{"formula": "cubic CsSrH3", "sg": "Pm-3m", "case": "uniaxially strained by +1% along [001]", "xc": "DFT-r2SCAN", "remark": "without LO-TO splitting", "highest phonon wavenumber at q = 0 (without LO–TO splitting) [cm⁻¹]": 1052}
{"formula": "C2H8N4O3", "sg": "P21/c", "case": "at 1.5 GPa", "xc": "PET-OMat-S+D3(BJ) (machine-learned potential)", "remark": "without LO-TO splitting", "highest phonon wavenumber at q = 0 (without LO–TO splitting) [cm⁻¹]": 3444}
{"formula": "HgSnBi2", "sg": "P4/mmm", "xc": "PET-OMat-S (machine-learned potential)", "remark": "without LO-TO splitting", "highest phonon wavenumber at q = 0 (without LO–TO splitting) [cm⁻¹]": 78}
{"formula": "tetragonal Pb2TaO4", "sg": "I4/mmm", "xc": "DFT-HSE06", "remark": "without LO-TO splitting", "highest phonon wavenumber at q = 0 (without LO–TO splitting) [cm⁻¹]": 569}
{"formula": "Si3CSe8", "sg": "C2", "xc": "vdW-DF2", "remark": "without LO-TO splitting", "highest phonon wavenumber at q = 0 (without LO–TO splitting) [cm⁻¹]": 560}
{"formula": "tetragonal Mo8Co", "sg": "I4/mmm", "xc": "DFT-PBEsol", "remark": "without LO-TO splitting", "highest phonon wavenumber at q = 0 (without LO–TO splitting) [cm⁻¹]": 246}
{"formula": "L10 NiFe", "case": "uniaxially strained by +2.25% along [110]", "xc": "DFT-r2SCAN", "remark": "without LO-TO splitting", "highest phonon wavenumber at q = 0 (without LO–TO splitting) [cm⁻¹]": 306}
{"formula": "monoclinic BiIn5S2Te7", "sg": "Cm", "xc": "rVV10", "remark": "without LO-TO splitting", "highest phonon wavenumber at q = 0 (without LO–TO splitting) [cm⁻¹]": 230}